DFT results

Within DFT-PBEsol, ZrAl [Pnma] is found to have a λe-ph of 0.349 and a conduction-electron mean free path at 300 K of 5.558 nm.

Mg3Rh2Au [Cmmm] (on the lattice of Mg3Rh2Ni) was studied in DFT-PBEsol, where its λe-ph equals 0.092 and its conduction-electron mean free path at 300 K equals 42.83 nm.

TiNb2B4 [Immm] was studied in DFT (r2SCAN), where its λe-ph equals 0.197 and its conduction-electron mean free path at 300 K equals 20.20 nm.

LaYGaIn [F-43m] was studied in DFT (r2SCAN), where its λe-ph equals 0.331 and its conduction-electron mean free path at 300 K equals 8.059 nm.

BaSrAlGe [Amm2] was studied in DFT (r2SCAN) (remark: doubtful), where its λe-ph equals 0.289 and its conduction-electron mean free path at 300 K equals 4.703 nm.

CoCuIn3 [P3m1] (+1% biaxial strain in the (11-20) plane) was studied in DFT (r2SCAN), where its λe-ph equals 0.160 and its conduction-electron mean free path at 300 K equals 16.52 nm.

WCu4Al [Cmmm] was studied in DFT (r2SCAN), where its λe-ph equals 0.529 and its conduction-electron mean free path at 300 K equals 5.220 nm.

HfV4W [F-43m] was studied in DFT-PBEsol (remark: doubtful), where its λe-ph equals 1.350.

Within DFT-PBEsol, ZnAl5 [P-1] (remark: doubtful: the cells may differ in a second way, such as a distortion that only some of them made, so their differences needn't come from the stated change) is found to have a λe-ph of 0.443 and a conduction-electron mean free path at 300 K of 17.14 nm.

Within DFT (r2SCAN), BaLaN4 [C2] is found to have a λe-ph of 0.449 and a conduction-electron mean free path at 300 K of 5.081 nm.

Within DFT (r2SCAN), Nb2H [C222] is found to have a λe-ph of 0.539 and a conduction-electron mean free path at 300 K of 7.346 nm.

WZrSi2 [P21/m] was studied in DFT (r2SCAN), where its λe-ph equals 0.556 and its conduction-electron mean free path at 300 K equals 5.890 nm.

Within DFT-PBEsol, W3Mo [Pmm2] is found to have a λe-ph of 0.288 and a conduction-electron mean free path at 300 K of 9.798 nm.

TiRu [P4/mmm] was studied in DFT-PBEsol, where its λe-ph equals 0.140 and its conduction-electron mean free path at 300 K equals 34.15 nm.

Ru2NiAl3 [Cmmm] (lattice fixed to that of Ru2PtAl3) was studied in DFT-PBEsol, where its λe-ph equals 0.120 and its conduction-electron mean free path at 300 K equals 27.13 nm.

ScTiB4 [P6/mmm] was studied in DFT (r2SCAN), where its λe-ph equals 0.253 and its conduction-electron mean free path at 300 K equals 17.25 nm.

PtPdGeSi [Pmn21] (lattice fixed to that of PtNiGeSi) was studied in DFT (r2SCAN), where its λe-ph equals 0.294 and its conduction-electron mean free path at 300 K equals 11.55 nm.

Within DFT (r2SCAN), V6PtNi [Pm-3] (remark: doubtful) is found to have a λe-ph of 0.918 and a conduction-electron mean free path at 300 K of 1.135 nm.

Within DFT (r2SCAN), Mg2Cu2Al [Immm] is found to have a λe-ph of 0.290 and a conduction-electron mean free path at 300 K of 18.08 nm.

Within DFT-PBEsol, rutile IrO2 (-1% [100] uniaxial strain) is found to have a λe-ph of 0.155 and a conduction-electron mean free path at 300 K of 16.49 nm.

WMoSi2 [P21/m] was studied in DFT (r2SCAN) (remark: doubtful), where its λe-ph equals 0.074 and its conduction-electron mean free path at 300 K equals 33.62 nm.

Pt2RhZn [Pmm2] was studied in DFT (r2SCAN), where its λe-ph equals 0.739 and its conduction-electron mean free path at 300 K equals 3.113 nm.

Within DFT-PBEsol, Ta2NbTiN4 [Pmm2] (lattice fixed to that of Ta2NbVN4) is found to have a λe-ph of 0.262 and a conduction-electron mean free path at 300 K of 6.950 nm.

SrAgGa [Imm2] was studied in DFT (r2SCAN), where its λe-ph equals 0.341 and its conduction-electron mean free path at 300 K equals 7.173 nm.

Within DFT (r2SCAN), InAuNiSn [P3m1] (+0.75% (11-20) biaxial strain) is found to have a λe-ph of 0.421 and a conduction-electron mean free path at 300 K of 10.86 nm.

Within DFT (r2SCAN), Ti2GaAl3 [Cmmm] is found to have a λe-ph of 0.200 and a conduction-electron mean free path at 300 K of 11.51 nm.

Within DFT-PBEsol, La2CuAu [Amm2] (lattice fixed to that of La2PtAu) (remark: doubtful) is found to have a λe-ph of 0.676.

Within DFT (r2SCAN), MgYRh4 [F-43m] is found to have a λe-ph of 0.524 and a conduction-electron mean free path at 300 K of 4.206 nm.

Within DFT-PBEsol, TiTaNb6 [Amm2] (lattice fixed to that of TiTaW6) is found to have a λe-ph of 1.297 and a conduction-electron mean free path at 300 K of 2.145 nm.

Within DFT (r2SCAN), Sc6Ga2N [Fm-3m] is found to have a λe-ph of 0.462 and a conduction-electron mean free path at 300 K of 2.793 nm.

Within DFT (r2SCAN), HfTiSi [Fmmm] is found to have a λe-ph of 0.266 and a conduction-electron mean free path at 300 K of 9.495 nm.

Within DFT-PBEsol, SrYIr4 [F-43m] (remark: doubtful) is found to have a λe-ph of 1.820 and a conduction-electron mean free path at 300 K of 1.359 nm.